First-principles data

| compound | space group | system | theory | remark | result |
|---|---|---|---|---|---|
| gaseous SbH2Et | - | name: ethyldihydridoantimony | ωB97M-V//ωB97X-D3(BJ) | - | Sb 5p share of the orbital emptied by vertical ionization 62 %; C 2p share of the orbital emptied by vertical ionization 15 %; Sb 5s share of the orbital emptied by vertical ionization 13 %; H 1s share of the orbital emptied by vertical ionization 8 %; root-mean-square radius of the orbital emptied by vertical ionization 1.9 Å |
| BN | F-43m | 30° Shockley partial, Burgers vector 1/6⟨112⟩, line along ⟨110⟩, glide plane (111), lowest core structure found, dipole array with cores 12 Å apart | r2SCAN meta-GGA | not checked against measurements | prelogarithmic elastic factor 0.439 eV/Å; excess volume per unit length (mean of the B and N cores) 1.1 Å³/Å |
| EtSH adsorbed on Si(100)-(2×1), with one F on each dimer atom | - | non-dissociative adsorption, θ = 0.85 nm⁻² | rev-vdW-DF2//r2SCAN+rVV10 | not checked against measurements | adsorption energy (negative if bound) -0.39 eV |
| decomposition step of surface-bound cyclic C(CH2CH3)CH2CH2CH2CH2CH to cyclic C(CH2CH3)CH2CH2CH2CHCH plus adsorbed H on Ru(10-11) | - | - | harmonic transition-state theory on RPBE//rev-vdW-DF2 | the reactant is unbound in this method, so this means little | log10 of the forward rate constant in s⁻¹ (200 °C) 11.0; log10 of the forward rate constant in s⁻¹ (300 °C) 11.4; log10 of the forward rate constant in s⁻¹ (400 °C) 11.6 |
| OH-terminated α-Al2O3(0001) with a bridging-OH coverage of 15.3 per nm² | - | reaction O-H* + (O)2HfCl2* → (O)3HfCl* + HCl (later ligand exchange; following O-H* + HfCl4 → O-HfCl3* + HCl and then O-H* + O-HfCl3* → (O)2HfCl2* + HCl; the grafted Hf is bonded to two O and two OH of the surface), 1.37 nm² slab cell | r2SCAN+rVV10 | - | zero-point correction to the reaction energy (to the separated products) -0.15 eV |
| CuCl2 (001) | - | ligand transfer Cl* + H(Me2amd) → Me2amd* + HCl (Me2amd = N,N'-dimethylacetamidinate), which hands Me2amd to a top Cu atom (originally bonded to 4 Cl), lateral cell area of 1.67 nm² | r2SCAN+rVV10 | a lower magnetic state may exist; its electronic state is in doubt | zero-point correction to the adsorption energy before reaction -0.02 eV |
| removal of one neutral chlorine atom from BCl2(AsH3)⁺ in vacuum to leave BCl(AsH3)⁺ | - | - | ωB97M-V//ωB97X-D3(BJ) | not checked against measurements | dissociation energy at 0 K 5.25 eV |
| amorphous MoO3, OH coverage 4.1 nm⁻² (native MoOx model) | - | reaction Ru(tmm)(CO)3 → Ru(tmm)(CO)2* + CO (Ru(tmm)(CO)3 = tricarbonyl(trimethylenemethane)ruthenium) at a full inhibitor layer of acetic acid (bound by AcOH + OH* → C2H3O2* + H2O; 4.1 per nm²), less one molecule per cell,, lateral cell area: 1.46 nm² | r2SCAN+rVV10 | not checked against measurements; a structure isn't fully relaxed; one patch of a glass that a learned potential made; the reference layer relaxed to a lower form; the separated products may be too high | reaction energy (from the separated reactants to the separated products) 0.75 eV |
| reaction dmap* + H2O* → Hdmap* + OH* on Cu(111) | - | Hdmap: 1-dimethylamino-2-propanol, dmap: 1-dimethylamino-2-propoxide | rev-vdW-DF2 | - | O-H distance in the transition state (breaking bond) 1.39 Å; O-H distance in the transition state (forming bond) 1.08 Å; magnitude of the transition state's imaginary frequency (rigid slab) 17 cm-1; net Bader charge on the adsorbate in the transition state -0.57 e; zero-point correction to the forward barrier -0.03 eV |
| a-InGaZnO4 model prepared by cooling at 3 K/ps | - | O atom (bonded to 2 In and 1 Zn at 1.99 to 2.05 Å), pristine, quenched model 2 | r2SCAN with semicore states | such values missed their lab check; a learned potential made the glass | quadrupole coupling C_Q of ¹⁷O 4.16 MHz |
| a-In–Ga–Zn–O with cation ratio In:Ga:Zn = 3:1:2 | - | O atom (bonded to 3 In and 1 Zn; 3.06 Å from the defect) at an O vacancy (charge +2; the missing O was bonded to 3 In and 1 Ga; nearest metals Ga at 2.2 Å, In at 2.3 Å, In at 2.4 Å, In at 2.5 Å and Zn at 3.2 Å) | r2SCAN meta-GGA | not checked against measurements; a learned potential made the glass; without the cell's charged background, about 0.2 eV higher per unit of positive charge; with the core hole its sign may differ | initial-state O 1s binding-energy shift (relative to its element's mean in the defect-free film) 0.57 eV; initial-state O 1s binding-energy shift (relative to the same atom without the defect) 0.28 eV |
| the reaction Ti(N(CH3)2)2(Cp)* → Ti(N(CH3)2)2* + (Cp)* on Si-terminated C49-TiSi2(021) (axes a < c < b) | - | - | harmonic transition-state theory on r2SCAN+rVV10//rev-vdW-DF2 | the same calculation in rev-vdW-DF2 missed its lab check on barriers; only an estimate, as no saddle converged | log10 of the forward rate constant in s⁻¹ (200 °C) -2.6; log10 of the forward rate constant in s⁻¹ (300 °C) 0.1; log10 of the forward rate constant in s⁻¹ (400 °C) 2.1; log10 of the backward rate constant in s⁻¹ (300 °C, per site at unit coverages) 0.9 |
| an adatom of Co on free-standing monolayer 2H-MoSe2 | - | - | r2SCAN+rVV10 with spin–orbit coupling | such values missed their lab check | transition level above valence band (+1/0) 0.68 eV; transition level below conduction band (+1/0) 0.78 eV; transition level relative to the vacuum level (+1/0) -4.80 eV; transition level above valence band (0/-1) 1.50 eV; transition level below conduction band (0/-1) -0.04 eV; transition level relative to the vacuum level (0/-1) -3.98 eV |
| clean AlN(10-10) surface | - | surface Al atom (bonded to 3 N, and to O of the adsorbate; 0.1 Å above the adsorbate-free surface's top heavy atom) beside reacted EtOH (split into C2H5O (on Al) and H (on N)), adsorbed at a surface density of 1.08 × 10¹⁴ per cm² | r2SCAN ΔSCF on r2SCAN+rVV10 geometries | its lab check passed, but had no case like this; other products may be lower | core-level Al 2p3/2 binding-energy shift (relative to the substrate's own line) 0.37 eV; initial-state part of the Al 2p3/2 shift (relative to the substrate's own line) 0.03 eV; final-state (screening) part of the Al 2p3/2 shift (relative to the substrate's own line) 0.34 eV |
| gaseous LaF⁻ | - | doublet, anion of: lanthanum monofluoride | ωB97X-D3(BJ) | - | zero-point energy 0.029 eV; harmonic wavenumber 473 cm-1 |
| one added water molecule (whole or as two hydroxyls) in amorphous In-Ga-Zn oxide (In:Ga:Zn = 1:4:1) | - | at a site beside a void where it rests at charge 0 as a whole molecule, with O bonded to In at 2.31 Å, Fermi level at the conduction band minimum, against water vapour | DD-PBE0 | a learned potential made the glass; not checked against measurements, and a related check on crystals missed; without dispersion; one site in one model | formation energy (charge 0) -0.04 eV |
| RuAl | Pm-3m | free-standing 0.21 nm thick (110) film, 1 atomic layer | r2SCAN meta-GGA | this method missed its lab check on elements' work functions; magnetic here, unlike the bulk, perhaps spuriously | work function 4.72 eV |
| *CH2NH2 → *CHNH2 + *H on the Co/Si-terminated CoSi(100) facet | - | - | rev-vdW-DF2 | this method missed its lab check; the barrier may be too low, as DFT didn't follow the whole path | activation barrier from the adsorbed reactant 0.99 eV |
| a-Si3N4 slab terminated by NH2 (4.3 nm⁻²) and NH (4.3 nm⁻²) | - | reaction [C2F3O2]* + MoO2Cl2 → Cl* + [C2F3O2]MoO2Cl at a full inhibitor layer of CF3COOH (bound by CF3COOH + NH2* → C2O2F3* + NH3; 3.4 per nm²), 1.16 nm² supercell, gas pressure 10 Pa | transition-state theory on ωB97M-V//r2SCAN+rVV10 | not checked against measurements; its edge-sharing tetrahedra may be unusually reactive; one patch of a glass that a learned potential made; the slab has a lower form; with estimated vibrations | log10 of the net rate per site in s⁻¹, ignoring competing reactions (250 °C) -12.9; log10 of the net rate per site in s⁻¹, ignoring competing reactions (400 °C) -10.2; log10 of the net rate per site in s⁻¹, ignoring competing reactions (550 °C) -8.4 |
| m-zirconium(IV) oxide | - | Si atom occupying a Zr lattice site (Si_Zr), charge state 0 | r2SCAN meta-GGA | such values missed their lab check, which had only other elements | initial-state Zr 3d binding-energy shift from the perfect crystal (one atom 2.9 Å from the defect's centre) 0.02 eV; initial-state Zr 3d binding-energy shift from the perfect crystal (one atom 3.1 Å from the defect's centre) 0.13 eV; initial-state Zr 3d binding-energy shift from the perfect crystal (one atom 3.4 Å from the defect's centre) 0.17 eV; initial-state Zr 3d binding-energy shift from the perfect crystal (one atom 3.5 Å from the defect's centre, the lower in value of 2 sorts there) -0.09 eV; initial-state Zr 3d binding-energy shift from the perfect crystal (one atom 3.5 Å from the defect's centre, the higher in value of 2 sorts there) 0.15 eV; initial-state Zr 3d binding-energy shift from the perfect crystal (one atom 3.9 Å from the defect's centre) 0.40 eV |
| gaseous Ti(OMe)3⁻ | - | singlet, anion of: trimethoxotitanium | PBE0-D3(BJ)//ωB97X-D3(BJ) | more diffuse functions might bind the anion more | electronic energy of the triplet relative to the singlet 0.11 eV |
| amorphous SiO2 with 4.1 OH per nm² | - | Ga atom (in C2H5Ga; bonded to C, and to 2 O of the surface) of the adsorbed product of the step O-H* + O-GaEt2* → (O)2GaEt* + C2H6 (earlier: GaEt3 binds at O-H and loses Et as C2H6), coverage 0.69 per nm² | r2SCAN on r2SCAN+rVV10 geometries | one small patch, and a learned potential made the glass; the surface is metastable, as it has a lower form; the product may have lower forms | Bader charge of Ga (ground state) 1.59 e; Bader charge of Ga (with the core hole, counting its charge) 1.94 e; adsorbate's gain of Bader electrons with the core hole (which overstates the charge transfer) 0.35 |
| surface reaction SiH2OC(CH3)(CHC(CH3)(O))(ads) → acac(ads) + SiH2(ads) on CoSi2(111) with Si termination | - | acac: acetylacetonate | rev-vdW-DF2 | this method missed its lab check | activation barrier from the adsorbed reactant 0.85 eV |
| pristine MgO(100) | - | etch step CH3F(g) → CH3 (on 1 O) + F (on 1 Mg) (CH3F breaking its C-F bond), periodic slab with a lateral area of 1.41 nm² | transition-state theory on RPBE//r2SCAN+rVV10 | not checked against measurements | log10 of the rate of crossing the barrier in s⁻¹ (from the gas at 1 Torr, per free site, 25 °C) -36.0; log10 of the rate of crossing the barrier in s⁻¹ (from the gas at 1 Torr, per free site, 250 °C) -19.5; log10 of the rate of crossing the barrier in s⁻¹ (from the gas at 1 Torr, per free site, 600 °C) -10.4 |